Zr2O3S (Pcca) | r2SCAN | volume 12.5 Å³/atom